Zr-doped Σ11 (113)[1$\bar{1}$0] symmetric tilt grain boundary in fcc Cu, areal solute density 1/0.85 nm⁻²
functional: RPBE
remark: the same calculation in r2SCAN missed its lab check
solute segregation energy to the lowest-energy site from a substitutional site in bulk Cu (negative if bound): -0.36 eV

tin at the coincidence-lattice interface of copper (111) with the nitrogen-terminated (111) face of TiN, substitutional at the most loosely packed Cu site, 0.66 nm² per solute, 4:3 supercell matching, rotation 30°, in-plane strain in TiN of -2.4% and -2.4%
functional: DFT-r2SCAN
remark: not checked against measurements; an idealized interface, with no sites tried inside the TiN
E$_{seg}$ vs. substitutional solute in bulk Cu (E$_{seg}$ < 0: segregation favored): 0.07 eV

Ru at the Cu/TaN coincidence phase boundary, (111) plane of Cu against the N-terminated (0001) plane of WC-type TaN, solute replacing the most compressed Cu atom, one per 0.66 nm², 4:3 surface-cell coincidence, 30° rotation, strain on TaN -0.6% and -0.6%
functional: DFT-r2SCAN
remark: not checked against measurements; an idealized interface, with no sites tried inside the TaN
E$_{seg}$ vs. substitutional solute in bulk Cu (E$_{seg}$ < 0: segregation favored): 0.52 eV

silver segregated at the Cu(111)∥N-terminated wz-AlN(000$\bar{1}$) coincidence interface, substitutional at the most loosely packed Cu site, 0.72 nm² per solute, 13:9 supercell matching, rotation 13.9°, in-plane strain in AlN of -2.2% and -2.2%
functional: DFT-r2SCAN
remark: not checked against measurements; an idealized interface, with no sites tried inside the AlN
E$_{seg}$ vs. substitutional solute in bulk Cu (E$_{seg}$ < 0: segregation favored): -0.24 eV